Computed values

We ran hybrid DFT (HSE06) on Sc2TiSiC (P4/mmm) and found that its bulk modulus is 133 GPa.

When HgGa4P4Se (R3m) is calculated with DD-r2SCANH+SOC, the computed band gap is 1.63 eV.

When B4P2AsSb (P3m1) is calculated with hybrid DFT (HSE06), the energy of formation is -0.07 eV/atom.

When W3Ru (Immm) is calculated with DFT-LDA, the density of states within about 0.2 eV of the Fermi level is 0.842 states/eV per atom and the mean Fermi velocity is 4.271 10⁵ m/s.

When KLiPdCl6 (P312) (-2.4% (11-20) biaxial strain) is calculated with mBEEF, the volume is 26.1 Å³/atom.

When Sr3PdAs4 (Immm) is calculated with PET-OMAD-S (machine-learned potential) (remark: without LO-TO splitting), the top optical phonon is 250 cm-1.

We ran HSE12s on Cr4PtGaS8 (F-43m) (remark: doubtful: the run may have ended in a false, metastable or unconverged electronic or spin state) and found that its net moment is 0.93 μB/atom.

When TlCu2InCl6 (R-3) is calculated with DFT (r2SCAN), the energy of formation is -1.01 eV/atom.

When YTiN2 (C2/m) is calculated with DFT (r2SCAN), the lattice constant a is 5.536 Å, the lattice constant b is 3.196 Å, the lattice constant c is 5.615 Å, the density is 5.834 g/cm³, the mean distance to the nearest neighbour is 2.227 Å and the mean distance from Ti to its 6 nearest neighbours is 2.177 Å.

We ran DFT (PBEsol) on CrCu3 (Pm-3m) (remark: not the ground state) and found that its bulk modulus is 144 GPa.

We ran DFT (PBEsol) on ordered Ga1.5Al0.5PBi (P3m1) (remark: without LO-TO splitting) and found that its top optical phonon is 362 cm-1.

We ran rev-vdW-DF2 on BaGe3Si (I4mm) (remark: doubtful: it includes the strain energy of another functional's geometry) and found that its energy of formation is -0.19 eV/atom.

We ran DFT (PBEsol) on VCr3 (Immm) and found that its transverse speed of sound in a polycrystal is 3.876 km/s and its elastic Debye temperature is 571.6 K.

When Co2Al2Ge (P-3m1) is calculated with hybrid DFT (HSE06), the energy of formation is -0.20 eV/atom.

We ran DFT (PBEsol) on AgVF6 (C2/m) (uniaxial [010] strain of +2%) (remark: doubtful) and found that its mean electronic relative permittivity is 4.478 and its long-wavelength refractive index (mean over directions) is 2.116.

We ran PET-OMat-S (machine-learned potential) on LaGeN2F (Cmcm) and found that its volume is 16.3 Å³/atom.